Relaxed structures from a DFT study of SiH3SiH2 adsorbed on Ni/Si-terminated NiSi(111) precovered with 8.6 CO per nm²

They can include metastable forms and reference structures, such as a clean host or a free molecule. Learned potentials proposed many of the starting structures, and made any amorphous part.

A slab (C10H5Ni42O10Si50), relaxed in rev-vdW-DF2 with the first 51 atoms held:
117
Lattice="12.2077 0 0 -3.6401 9.4845 0 0 0 27.5" pbc="T T F"
Si 10.925 0.632 6
Si 5.643 3.794 6
Si 0.36 6.955 6
Ni 10.224 2.833 6.214
Ni 4.942 5.995 6.214
Ni -0.341 9.156 6.214
Si 5.426 0.475 6.349
Si 0.144 3.637 6.349
Si 7.069 6.798 6.349
Si 1.746 1.488 6.425
Si 8.671 4.65 6.425
Si 3.389 7.811 6.425
Ni 3.874 2.291 6.56
Ni -1.409 5.453 6.56
Ni 5.516 8.614 6.56
Si 8.455 1.331 6.774
Si 3.172 4.492 6.774
Si -2.11 7.654 6.774
Ni 6.365 2.25 7.511
Ni 1.083 5.412 7.511
Ni 8.008 8.573 7.511
Ni -0.119 1.743 7.78
Ni 6.806 4.905 7.78
Ni 1.523 8.066 7.78
Si 9.998 2.662 8.517
Si 4.716 5.824 8.517
Si -0.567 8.985 8.517
Ni 2.372 1.702 8.731
Ni 9.297 4.863 8.731
Ni 4.015 8.025 8.731
Si 6.102 0.357 8.942
Si 4.499 2.505 8.866
Si 0.82 3.518 8.942
Si -0.783 5.667 8.866
Si 7.745 6.68 8.942
Si 6.142 8.828 8.866
Ni 8.229 1.16 9.077
Ni 2.947 4.321 9.077
Ni -2.336 7.483 9.077
Si 0.603 0.2 9.291
Si 7.528 3.361 9.291
Si 2.246 6.522 9.291
Ni 10.721 1.119 10.028
Ni 5.438 4.28 10.028
Ni 0.156 7.441 10.028
Ni 4.236 0.612 10.296
Ni -1.046 3.773 10.296
Ni 5.879 6.934 10.296
Si 2.147 1.531 11.033
Si 9.072 4.692 11.033
Si 3.789 7.854 11.033
Ni 6.707 0.547 11.204
Ni 1.417 3.748 11.286
Ni 8.331 6.901 11.268
Si 8.851 1.358 11.391
Si 5.218 2.388 11.422
Si 3.578 4.571 11.362
Si -0.079 5.577 11.396
Si -1.708 7.733 11.357
Si 6.803 8.702 11.512
Ni 7.313 3.154 11.607
Ni 2.022 6.36 11.605
Ni -3.28 9.483 11.587
Si -0.336 2.23 11.836
Si 6.601 5.391 11.849
Si 1.268 8.579 11.886
Ni 3.347 2.631 12.633
Ni 9.796 3.155 12.564
Ni -1.949 5.807 12.624
Ni 4.466 6.289 12.671
Ni -0.913 9.477 12.727
Ni 4.938 8.948 12.839
Si 6.559 0.313 13.533
Si 1.237 3.493 13.614
Si 8.12 6.684 13.641
Si 7.902 3.583 13.85
Ni 0.594 5.72 13.774
Si 2.576 6.967 13.779
Si 0.813 0.443 13.917
Si 9.518 1.228 13.916
Ni 5.814 2.522 13.854
Si 4.279 4.342 13.919
Si -1.013 7.483 13.911
Ni 7.291 8.846 14.001
Si -1.402 4.402 14.249
Ni 6.381 5.292 14.23
Si 3.829 1.269 14.301
Ni -0.578 2.246 14.27
Ni 0.985 8.598 14.335
C -2.465 6.443 14.547
Si 5.196 7.461 14.532
C 2.819 3.32 14.569
C 8.574 2.33 15.243
O 10.028 5.362 15.441
O 3.045 2.257 15.484
C 0.863 5.507 15.518
C 5.758 2.412 15.636
C 1.334 0.1 15.699
C 7.385 8.537 15.752
C 6.852 5.226 15.958
C -0.554 2.333 16.059
C 0.936 8.69 16.118
O 8.6 2.339 16.444
O 0.979 5.337 16.653
H 2.909 7.061 16.715
O 5.746 2.367 16.786
Si 4.343 7.456 16.779
O -2.004 9.417 16.797
O 7.535 8.271 16.868
O 7.301 5.149 17.011
O -0.462 2.397 17.202
O 0.892 8.782 17.263
H 5.018 6.287 17.415
H 7.073 0.729 18.156
Si 4.514 9.214 18.343
H 9.493 0.373 18.362
H 4.29 8.486 19.63

A slab (C10H5Ni42O10Si50), relaxed in rev-vdW-DF2 with the first 51 atoms held:
117
Lattice="12.2077 0 0 -3.6401 9.4845 0 0 0 27.5" pbc="T T F"
Si 10.925 0.632 6
Si 5.643 3.794 6
Si 0.36 6.955 6
Ni 10.224 2.833 6.214
Ni 4.942 5.995 6.214
Ni -0.341 9.156 6.214
Si 5.426 0.475 6.349
Si 0.144 3.637 6.349
Si 7.069 6.798 6.349
Si 1.746 1.488 6.425
Si 8.671 4.65 6.425
Si 3.389 7.811 6.425
Ni 3.874 2.291 6.56
Ni -1.409 5.453 6.56
Ni 5.516 8.614 6.56
Si 8.455 1.331 6.774
Si 3.172 4.492 6.774
Si -2.11 7.654 6.774
Ni 6.365 2.25 7.511
Ni 1.083 5.412 7.511
Ni 8.008 8.573 7.511
Ni -0.119 1.743 7.78
Ni 6.806 4.905 7.78
Ni 1.523 8.066 7.78
Si 9.998 2.662 8.517
Si 4.716 5.824 8.517
Si -0.567 8.985 8.517
Ni 2.372 1.702 8.731
Ni 9.297 4.863 8.731
Ni 4.015 8.025 8.731
Si 6.102 0.357 8.942
Si 4.499 2.505 8.866
Si 0.82 3.518 8.942
Si -0.783 5.667 8.866
Si 7.745 6.68 8.942
Si 6.142 8.828 8.866
Ni 8.229 1.16 9.077
Ni 2.947 4.321 9.077
Ni -2.336 7.483 9.077
Si 0.603 0.2 9.291
Si 7.528 3.361 9.291
Si 2.246 6.522 9.291
Ni 10.721 1.119 10.028
Ni 5.438 4.28 10.028
Ni 0.156 7.441 10.028
Ni 4.236 0.612 10.296
Ni -1.046 3.773 10.296
Ni 5.879 6.934 10.296
Si 2.147 1.531 11.033
Si 9.072 4.692 11.033
Si 3.789 7.854 11.033
Ni 6.711 0.548 11.209
Ni 8.353 6.874 11.178
Ni 1.4 3.746 11.266
Si 8.845 1.347 11.375
Si 5.226 2.393 11.438
Si 3.565 4.575 11.355
Si -1.716 7.72 11.367
Si -0.126 5.575 11.465
Ni 1.991 6.348 11.595
Si 6.835 8.671 11.57
Ni -3.263 9.483 11.563
Ni 7.319 3.18 11.654
Si -0.316 2.213 11.841
Si 6.585 5.412 11.863
Si 1.284 8.573 11.878
Ni 2.8 0.01 12.586
Ni 3.327 2.653 12.618
Ni 9.764 3.128 12.556
Ni 4.418 6.287 12.68
Ni -2.008 5.877 12.758
Ni 4.922 8.935 12.823
Si 6.556 0.324 13.536
Si 8.155 6.71 13.504
Si 1.197 3.546 13.609
Si 2.498 6.936 13.779
Si 0.8 0.345 13.858
Si 9.526 1.199 13.891
Ni 5.806 2.53 13.88
Si 4.269 4.336 13.927
Ni 0.45 5.766 13.942
Si -1.07 7.573 13.923
Si 7.938 3.593 13.978
Ni 7.202 8.789 14.096
Ni -0.552 2.153 14.219
Si -1.448 4.31 14.215
Ni 6.362 5.338 14.228
Si 3.773 1.264 14.263
Ni 0.993 8.634 14.292
C 2.789 3.317 14.543
Si 5.078 7.475 14.558
C -2.098 8.575 15.245
C 8.517 2.15 15.273
O 2.988 2.228 15.446
C 5.705 2.463 15.661
C 0.682 5.53 15.695
C 9.871 4.578 15.822
C 7.243 8.613 15.877
C -0.377 2.13 16.004
C 6.67 5.348 15.986
C 0.877 8.796 16.076
O -2.126 8.586 16.444
O 8.461 1.968 16.46
H 2.633 7.2 16.588
O 5.689 2.441 16.811
O 0.802 5.313 16.819
Si 4.096 7.41 16.758
O 9.685 4.774 16.948
O 7.352 8.434 17.009
O -0.219 2.14 17.14
O 6.963 5.31 17.097
O 0.749 8.976 17.203
H 4.562 6.105 17.313
H 6.876 0.59 18.288
Si 4.275 9.03 18.47
H 9.264 0.144 18.632
H 3.937 8.212 19.676

A slab (C10H5Ni42O10Si50), relaxed in rev-vdW-DF2 with the first 51 atoms held:
117
Lattice="12.2077 0 0 -3.6401 9.4845 0 0 0 27.5" pbc="T T F"
Si 10.925 0.632 6
Si 5.643 3.794 6
Si 0.36 6.955 6
Ni 10.224 2.833 6.214
Ni 4.942 5.995 6.214
Ni -0.341 9.156 6.214
Si 5.426 0.475 6.349
Si 0.144 3.637 6.349
Si 7.069 6.798 6.349
Si 1.746 1.488 6.425
Si 8.671 4.65 6.425
Si 3.389 7.811 6.425
Ni 3.874 2.291 6.56
Ni -1.409 5.453 6.56
Ni 5.516 8.614 6.56
Si 8.455 1.331 6.774
Si 3.172 4.492 6.774
Si -2.11 7.654 6.774
Ni 6.365 2.25 7.511
Ni 1.083 5.412 7.511
Ni 8.008 8.573 7.511
Ni -0.119 1.743 7.78
Ni 6.806 4.905 7.78
Ni 1.523 8.066 7.78
Si 9.998 2.662 8.517
Si 4.716 5.824 8.517
Si -0.567 8.985 8.517
Ni 2.372 1.702 8.731
Ni 9.297 4.863 8.731
Ni 4.015 8.025 8.731
Si 6.102 0.357 8.942
Si 4.499 2.505 8.866
Si 0.82 3.518 8.942
Si -0.783 5.667 8.866
Si 7.745 6.68 8.942
Si 6.142 8.828 8.866
Ni 8.229 1.16 9.077
Ni 2.947 4.321 9.077
Ni -2.336 7.483 9.077
Si 0.603 0.2 9.291
Si 7.528 3.361 9.291
Si 2.246 6.522 9.291
Ni 10.721 1.119 10.028
Ni 5.438 4.28 10.028
Ni 0.156 7.441 10.028
Ni 4.236 0.612 10.296
Ni -1.046 3.773 10.296
Ni 5.879 6.934 10.296
Si 2.147 1.531 11.033
Si 9.072 4.692 11.033
Si 3.789 7.854 11.033
Ni 1.44 3.703 11.204
Ni 6.68 0.581 11.293
Ni 8.354 6.92 11.275
Si 8.854 1.397 11.362
Si 3.569 4.522 11.408
Si -0.047 5.543 11.414
Si -1.699 7.728 11.353
Si 6.859 8.742 11.416
Si 5.158 2.383 11.461
Ni 7.304 3.168 11.55
Ni 0.399 0.039 11.62
Ni 2.04 6.316 11.617
Si 6.608 5.393 11.83
Si -0.404 2.253 11.87
Si 1.351 8.553 11.873
Ni -1.919 5.772 12.62
Ni 4.519 6.323 12.569
Ni 4.968 8.963 12.628
Ni -0.759 9.434 12.585
Ni 9.634 3.142 12.735
Ni 3.286 2.565 12.865
Si 1.263 3.406 13.51
Si 8.164 6.662 13.597
Si 6.462 0.404 13.746
Ni 5.723 2.585 13.718
Si 1.056 0.709 13.814
Ni 0.548 5.644 13.841
Ni 7.578 8.916 13.782
Si 9.544 1.142 13.918
Si 4.251 4.366 13.902
Si 2.626 6.76 13.873
Si -0.998 7.491 13.868
Si 7.75 3.515 13.958
Ni 6.374 5.351 14.235
Si 5.583 7.556 14.23
Ni -0.687 2.248 14.303
Si -1.478 4.413 14.307
Ni 1.066 8.435 14.268
C -2.457 6.471 14.543
C 8.114 0.09 14.576
Si 3.958 1.246 14.655
C 3.331 5.481 15.249
O 4.79 8.486 15.443
C 2.176 0.768 15.467
O 9.97 5.425 15.48
C 7.861 8.696 15.527
C 0.538 5.364 15.606
C 8.153 3.071 15.752
C 6.489 5.559 16.014
C -0.672 2.271 16.094
C 1.108 8.292 16.054
O 3.374 5.504 16.447
O 1.898 0.526 16.605
H 5.419 3.472 16.592
Si 4.94 2.068 16.72
O 0.571 5.155 16.739
O 7.954 8.513 16.66
O 8.386 2.906 16.866
H 6.147 1.224 16.995
O 6.68 5.756 17.129
O -0.683 2.284 17.241
O 1.162 8.154 17.192
H 2.223 2.849 18.202
Si 3.477 2.134 18.573
H 3.191 0.788 19.138
H 4.216 2.951 19.585

A slab (C10Ni42O10Si48), relaxed in rev-vdW-DF2 with the first 51 atoms held:
110
Lattice="12.2077 0 0 -3.6401 9.4845 0 0 0 27.5" pbc="T T F"
Si 10.925 0.632 6
Si 5.643 3.794 6
Si 0.36 6.955 6
Ni 10.224 2.833 6.214
Ni 4.942 5.995 6.214
Ni -0.341 9.156 6.214
Si 5.426 0.475 6.349
Si 0.144 3.637 6.349
Si 7.069 6.798 6.349
Si 1.746 1.488 6.425
Si 8.671 4.65 6.425
Si 3.389 7.811 6.425
Ni 3.874 2.291 6.56
Ni -1.409 5.453 6.56
Ni 5.516 8.614 6.56
Si 8.455 1.331 6.774
Si 3.172 4.492 6.774
Si -2.11 7.654 6.774
Ni 6.365 2.25 7.511
Ni 1.083 5.412 7.511
Ni 8.008 8.573 7.511
Ni -0.119 1.743 7.78
Ni 6.806 4.905 7.78
Ni 1.523 8.066 7.78
Si 9.998 2.662 8.517
Si 4.716 5.824 8.517
Si -0.567 8.985 8.517
Ni 2.372 1.702 8.731
Ni 9.297 4.863 8.731
Ni 4.015 8.025 8.731
Si 6.102 0.357 8.942
Si 4.499 2.505 8.866
Si 0.82 3.518 8.942
Si -0.783 5.667 8.866
Si 7.745 6.68 8.942
Si 6.142 8.828 8.866
Ni 8.229 1.16 9.077
Ni 2.947 4.321 9.077
Ni -2.336 7.483 9.077
Si 0.603 0.2 9.291
Si 7.528 3.361 9.291
Si 2.246 6.522 9.291
Ni 10.721 1.119 10.028
Ni 5.438 4.28 10.028
Ni 0.156 7.441 10.028
Ni 4.236 0.612 10.296
Ni -1.046 3.773 10.296
Ni 5.879 6.934 10.296
Si 2.147 1.531 11.033
Si 9.072 4.692 11.033
Si 3.789 7.854 11.033
Ni 6.717 0.56 11.186
Ni 8.367 6.876 11.178
Ni 1.403 3.75 11.259
Si 3.561 4.561 11.339
Si 8.84 1.372 11.372
Si 5.24 2.395 11.45
Si -1.71 7.722 11.373
Si -0.12 5.573 11.47
Si 6.829 8.678 11.524
Ni 0.369 0 11.61
Ni 1.996 6.345 11.611
Ni 7.325 3.195 11.658
Si -0.31 2.227 11.837
Si 6.6 5.417 11.862
Si 1.308 8.573 11.866
Ni 2.835 0.013 12.58
Ni 3.33 2.645 12.608
Ni 9.779 3.149 12.571
Ni 4.469 6.277 12.583
Ni -1.996 5.864 12.768
Ni 4.942 8.913 12.798
Si 6.577 0.317 13.498
Si 8.15 6.681 13.515
Si 1.216 3.545 13.611
Si 9.58 1.177 13.821
Si 2.55 6.904 13.819
Si 0.926 0.413 13.886
Ni 5.884 2.545 13.912
Si 4.299 4.336 13.876
Ni 0.467 5.774 13.935
Si -1.064 7.578 13.927
Ni 7.403 8.882 13.907
Si 8.021 3.635 14.082
Ni -0.531 2.156 14.208
Ni 6.339 5.323 14.205
Si 3.849 1.267 14.258
Si -1.433 4.326 14.269
Ni 1.023 8.614 14.265
C 2.827 3.322 14.519
Si 4.757 7.491 14.631
C 8.53 1.939 15.263
C -2.042 8.609 15.28
O 3.047 2.244 15.428
C 9.421 4.483 15.601
C 5.77 2.457 15.692
C 0.738 5.566 15.688
C 7.202 8.651 15.686
C -0.42 2.175 16.004
C 6.267 5.51 15.996
C 1.159 8.653 16.052
O 8.45 1.697 16.427
O -2.081 8.596 16.476
O 9.162 4.783 16.712
O 5.758 2.403 16.84
O 0.933 5.39 16.808
O 7.215 8.56 16.832
O -0.296 2.21 17.142
O 6.234 5.55 17.143
O 1.299 8.683 17.189
